First-principles data

Pd6Cu2Al (space group Fmmm, #69)
functional: r²SCAN
ε″ (interband, 3 eV): 9.7
ε″ (interband, 5 eV): 5.4

PtTeS (space group P3m1, #156)
functional: r²SCAN+rVV10
ε″ (interband, 3 eV): 15
ε″ (interband, 5 eV): 6.8

Pd3Pt3Al2 (space group Pmmm)
functional: r²SCAN
ε″ (interband, 0.5 eV): 33
ε″ (interband, 0.75 eV): 32
ε″ (interband, 1 eV): 30
ε″ (interband, 1.25 eV): 23
ε″ (interband, 1.5 eV): 26
ε″ (interband, 2 eV): 35

Hf2CoZn (space group P4/mmm, #123)
functional: r²SCAN
ε″ (interband, 0.5 eV): 31
ε″ (interband, 0.75 eV): 34
ε″ (interband, 1 eV): 30
ε″ (interband, 1.25 eV): 22
ε″ (interband, 1.5 eV): 21
ε″ (interband, 2 eV): 23

PdAu2Bi4 (space group R-3m, #166)
functional: r²SCAN+rVV10
ε″ (interband, 0.5 eV): 102
ε″ (interband, 0.75 eV): 53
ε″ (interband, 1 eV): 42
ε″ (interband, 1.25 eV): 31
ε″ (interband, 1.5 eV): 24
ε″ (interband, 2 eV): 20

Ce2TiReN6 (space group P2_1/c, #14)
functional: r²SCAN
ε″ (interband, 0.5 eV): 16
ε″ (interband, 0.75 eV): 13
ε″ (interband, 1 eV): 11
ε″ (interband, 1.25 eV): 14
ε″ (interband, 1.5 eV): 17
ε″ (interband, 2 eV): 18

NbCuGe2 (space group P4/nmm, #129)
functional: r²SCAN
ε″ (interband, 0.5 eV): 30
ε″ (interband, 0.75 eV): 31
ε″ (interband, 1 eV): 29
ε″ (interband, 1.25 eV): 19
ε″ (interband, 1.5 eV): 23
ε″ (interband, 2 eV): 30

TiFeNi6 (space group P4/mmm, #123)
functional: r²SCAN
ε″ (interband, 0.5 eV): 34
ε″ (interband, 0.75 eV): 57
ε″ (interband, 1 eV): 50
ε″ (interband, 1.25 eV): 50
ε″ (interband, 1.5 eV): 48
ε″ (interband, 2 eV): 45

Ba2RhBi6 (space group P-3m1, #164)
functional: r²SCAN+rVV10
ε″ (interband, 3 eV): 11
ε″ (interband, 5 eV): 6.1

Ti2NbGe (space group P4/mmm, #123)
functional: r²SCAN
ε″ (interband, 0.5 eV): 47
ε″ (interband, 0.75 eV): 49
ε″ (interband, 1 eV): 38
ε″ (interband, 1.25 eV): 30
ε″ (interband, 1.5 eV): 33
ε″ (interband, 2 eV): 25

Zr4InAlC2 (space group P-6m2)
functional: r²SCAN
ε″ (interband, 0.5 eV): 22
ε″ (interband, 0.75 eV): 24
ε″ (interband, 1 eV): 24
ε″ (interband, 1.25 eV): 17
ε″ (interband, 1.5 eV): 19
ε″ (interband, 2 eV): 16

ZrTi2In (space group P4/mmm)
functional: r²SCAN
ε″ (interband, 0.5 eV): 69
ε″ (interband, 0.75 eV): 53
ε″ (interband, 1 eV): 39
ε″ (interband, 1.25 eV): 31
ε″ (interband, 1.5 eV): 22
ε″ (interband, 2 eV): 22

Pd4PtAu3 (space group I4/mmm)
functional: r²SCAN
ε″ (interband, 0.5 eV): 72
ε″ (interband, 0.75 eV): 53
ε″ (interband, 1 eV): 39
ε″ (interband, 1.25 eV): 31
ε″ (interband, 1.5 eV): 25
ε″ (interband, 2 eV): 17

Sr3Ir4Zn2 (space group C2/m)
functional: r²SCAN
ε″ (interband, 3 eV): 12
ε″ (interband, 5 eV): 6.8

ErNiB4 (space group Pbam, #55)
functional: r²SCAN
ε″ (interband, 3 eV): 10
ε″ (interband, 5 eV): 8.8

Ba4LaZr3O12 (space group Im-3m, #229)
functional: r²SCAN
ε″ (interband, 0.5 eV): 2.7
ε″ (interband, 0.75 eV): 0.60
ε″ (interband, 1 eV): 0.38
ε″ (interband, 1.25 eV): 0.20
ε″ (interband, 1.5 eV): 0.14
ε″ (interband, 2 eV): 0.07

La2Rh2Al (space group C2/c)
functional: r²SCAN
ε″ (interband, 3 eV): 17
ε″ (interband, 5 eV): 6.8

SrPt2SbAs (space group P4/nmm, #129)
functional: r²SCAN
ε″ (interband, 0.5 eV): 50
ε″ (interband, 0.75 eV): 35
ε″ (interband, 1 eV): 29
ε″ (interband, 1.25 eV): 24
ε″ (interband, 1.5 eV): 24
ε″ (interband, 2 eV): 11

Sc5Co2 (space group C2/c, #15)
functional: r²SCAN
ε″ (interband, 0.5 eV): 74
ε″ (interband, 0.75 eV): 40
ε″ (interband, 1 eV): 23
ε″ (interband, 1.25 eV): 23
ε″ (interband, 1.5 eV): 25
ε″ (interband, 2 eV): 22

Sc3MnRh4 (space group P4/mmm, #123)
functional: r²SCAN
ε″ (interband, 0.5 eV): 75
ε″ (interband, 0.75 eV): 67
ε″ (interband, 1 eV): 45
ε″ (interband, 1.25 eV): 33
ε″ (interband, 1.5 eV): 21
ε″ (interband, 2 eV): 12

Mg2CoSi2 (space group C2/m, #12)
functional: r²SCAN
ε″ (interband, 0.5 eV): 47
ε″ (interband, 0.75 eV): 37
ε″ (interband, 1 eV): 31
ε″ (interband, 1.25 eV): 19
ε″ (interband, 1.5 eV): 19
ε″ (interband, 2 eV): 16

Zn12Al17 (space group I-43m, #217)
functional: r²SCAN
ε″ (interband, 3 eV): 6.8
ε″ (interband, 5 eV): 1.4

HfCu6Al6 (space group Immm)
functional: r²SCAN
ε″ (interband, 3 eV): 17
ε″ (interband, 5 eV): 8.0

Mn3Co4Al (space group I4/mmm, #139)
functional: r²SCAN
ε″ (interband, 3 eV): 27
ε″ (interband, 5 eV): 6.9